Calculated properties

crystal & symmetry & case & theory & remark & result \\
\hline
tetragonal Fe9Co2Pt & P4/mmm, no. 123 & - & DFT-r2SCAN & without LO-TO splitting & highest-frequency Γ mode without LO–TO splitting 305 cm^-1 \\
hexagonal SiSn & P63mc, no. 186 & - & DFT-HSE06 & - & V/N 27 Å3/atom \\
orthorhombic Ti2ZnO & Cmcm, no. 63 & - & DFT-HSE06 & - & V/N 12 Å3/atom \\
Cd4HgS4Te & Cm & +1.6% biaxial strain in the (001) plane & SevenNet-0+D3(BJ) (machine-learned potential) & - & V/N 27 Å3/atom \\
tetragonal BaCu2S2 & I4/mmm, no. 139 & -1.5% uniaxial strain along [110] & vdW-DF-cx & - & lowest q = 0 optical phonon frequency ν_opt (minus sign if imaginary) 80.20 cm^-1 \\
orthorhombic Al8Sb7As & Fmm2, no. 42 & - & DFT-r2SCAN & - & formation energy per atom -0.3 eV per atom \\
orthorhombic Ga4SnSb2Te & Fmm2, no. 42 & +2.4% biaxial strain in the (001) plane, other dimensions held & DFT-r2SCAN & - & calculated band gap 0.0 eV \\
MgNi2Si3 & I4/mmm & - & DFT-r2SCAN & - & average DOS within approximately ±0.4 eV of the Fermi level 0.459 states/eV per atom \\
PbCd2STe2 & Imm2 & +0.5% biaxial strain in the (001) plane & PET-OMAD-S (machine-learned potential) & - & elastic strain energy 0.149 meV per atom; average of the two in-plane principal stresses (tension taken as positive) 0.127 GPa \\
Hg7Se6Te & R3m & - & SevenNet-l3i5 (machine-learned potential) & - & stiffness matrix element C44 10.33 GPa; Poisson's ratio (Voigt–Reuss–Hill average) 0.366; longitudinal wave speed cL in a polycrystal 2.771 km s⁻¹; polycrystalline transverse sound velocity 1.275 km s⁻¹; Debye temperature ΘD from the average sound velocity 135.1 K \\
Ag2CdZn3Ga2S8 & P1 & -1.5% uniaxial strain along [010] & DFT-PBEsol & - & V/N 21 Å3/atom \\
monoclinic TlInSn2Bi2 & Pc, no. 7 & - & DFT-HSE06 & - & calculated band gap 0.0 eV \\
monoclinic Co2Ir2CuRu2 & Pm, no. 6 & - & DFT-r2SCAN & - & average DOS within approximately ±0.4 eV of the Fermi level 0.952 states/eV per atom; spin polarization near EF -16.38 %; largest local spin magnetic moment μ_spin 2.069 μB \\
Ir3Ag2Cu2 & I4mm & - & DFT-r2SCAN & - & V/N 14 Å3/atom \\
cubic Ba2TiSnO6 & Fm-3m, no. 225 & -1.5% biaxial strain in the (001) plane & B3LYP & - & calculated band gap 5.1 eV \\
cubic NaScTa2O6 & Fm-3m, no. 225 & - & DFT-PBEsol & - & average DOS within approximately ±0.2 eV of the Fermi level 0.534 states/eV per atom \\
BaCo2Ge & P63/mmc & at 6 GPa & DFT-r2SCAN & - & average DOS within approximately ±0.2 eV of the Fermi level 0.331 states/eV per atom; spin polarization near EF -15.48 %; largest local spin magnetic moment μ_spin 1.703 μB \\
monoclinic SnH2F2 & C2/c, no. 15 & - & HSE06+D3 & doubtful: it relaxed to a cell whose proportions differ from the given one's by over 8% & V/N 15 Å3/atom \\
hexagonal CeLi2Zn3 & P6/mmm, no. 191 & - & DFT-r2SCAN & - & calculated band gap 0.0 eV \\
trigonal In3BN2P2 & P3m1, no. 156 & at 1.5 GPa & DFT-HSE06 & - & calculated band gap 0.0 eV \\
trigonal W2MoVTe8 & P3m1, no. 156 & +1.5% biaxial strain in the (0001) plane & rev-vdW-DF2 & - & V/N 26 Å3/atom \\
Ti2Ru & P-3m1 & - & r2SCAN+rVV10 & - & average DOS within approximately ±0.2 eV of the Fermi level 0.616 states/eV per atom; spin polarization near EF 5.16 %; largest local spin magnetic moment μ_spin 1.270 μB \\
hexagonal CdAg3 & P63/mmc, no. 194 & - & DFT-PBEsol & - & V/N 17 Å3/atom \\
hexagonal GaBN2 & P-6m2, no. 187 & - & LAK & - & conduction-band effective mass 0.63 m₀ \\